Simulation summary

Pb4 S3 Se1 (Pm-3m) by DFT (LDA) → average volume per atom 25.1 A^3/atom
2H-WSe2 (P63/mmc), neutral fluorine interstitial defect, (0001) biaxial strain ε = +2.4%, 24-atom cell, Se-rich limit by PET-MAD-S 1.6+D3(BJ) (machine-learned potential) → ΔE_f -0.97 eV
Hg2 S1 Se1 (P3m1) by DFT-r2SCAN → average volume per atom 27.8 A^3/atom
LiNbO3-type LiTaO3 (11-20), slab thickness = 7.7 Å by DFT-PBEsol → surface energy σ 1.44 J/m2
Al3 As3 In1 P1 (Amm2), neutral phosphorus-on-aluminum antisite defect (next to 4 As), 32-atom simulation cell, with respect to the elemental phases by SevenNet-l3i5 (machine-learned potential) → ΔE_f 1.87 eV
alpha-TeO2, neutral vacancy on the tellurium sublattice, 24-atom host supercell, Te-rich regime by DFT-PBE → ΔE_f 5.24 eV
Ga1 In5 Se4 Te2, 2D sheet by DFT-PBEsol → IP 5.69 eV
S1 Se1 Ti1 (P63mc) by optB88-vdW → calculated bandgap 0.00 eV
Mo1 Nb2 S8 W1 (P3m1) by GFN1-xTB (tight binding) → density of states within about 0.4 eV of the Fermi energy 0.479 states/eV per atom
delta-WN (P-6m2), neutral W vacancy, 36-atom cell, W-rich by DFT-PBEsol → ΔE_f -2.66 eV
α-PbO (P4/nmm), gallium on the lead site, 1-in-16 replacement by HSE06@PBE → calculated widest gap in the density of states around E_F 1.175 eV, calculated gap between the highest occupied and lowest unoccupied levels 0.954 eV, M_tot per cell 1 Bohr magnetons, max. atomic spin moment m_s 0.179 Bohr magnetons; vs experiment: undoped PbO (tetragonal, P4/nmm): band gap 1.9 eV (indirect)
Cu2NI (I-4m2) by DFT (LDA) → density of states within about 0.2 eV of the Fermi energy 0.668 states/eV per atom, ⟨v_F⟩ 3.562 10⁵ m/s
Au2 Pb1 (I41/amd) by DFT-r2SCAN → density 15.35 g/cm3, average nearest-neighbor distance around Pb (CN = 16) 3.371 Å
WC-type NbN (11-20) (P-6m2), slab thickness = 7.4 Å by RPBE (remark: doubtful: it includes the strain energy of another functional's geometry) → surface energy σ 2.62 J/m2
AlGa5Se6, sheet by PBE+D3 (remark: doubtful) → conduction band minimum below the vacuum level 3.69 eV
L12 PtNi3 (Pm-3m), (111) surface, 8.3 Å film by MEAM (force field) → surface energy σ 1.61 J/m2
Al8 Co1 Lu2 (Cmmm), lanthanum on the lutetium site, 1-in-6 replacement by DFT-PBE → density of states within about 0.4 eV of the Fermi energy 0.309 states/eV per atom
Nb3CN2 (P-6m2), neutral N interstitial, 24-atom cell by DFT-PBEsol → density of states within about 0.4 eV of the Fermi energy 0.236 states/eV per atom
As4 Ga2 In3 P1 (R3m) by PET-OMat-S (machine-learned potential) → elastic constant C44 24.95 GPa, isotropic Poisson ratio (VRH) 0.270, empirical-model Hv 4.286 GPa, longitudinal wave speed c_L in a polycrystal 4.216 km/s, polycrystalline transverse sound velocity 2.368 km/s, Θ_D (elastic) 262.4 K
Al1 Ga1 P2 (100) (P-4m2), slab thickness = 9.7 Å by DFT-PBEsol → IP 5.48 eV
B20 CoSi (001), slab thickness = 4.4 Å by DFT-PBE → electron work function 4.62 eV; vs experiment: CoSi (P213): work function 4.87 eV (polycrystal)
Cu1 La1 O1 Se1 (100) (P4/nmm), slab thickness = 8.1 Å by DFT-PBE → IP 3.62 eV
CuPt-ordered Ga2PAs (R3m) by PET-OMAD-S (machine-learned potential) → enthalpy of formation -0.35 eV per atom
N5 Sc3 Y2 (C2/m) by DFT-PBE → average volume per atom 12.9 A^3/atom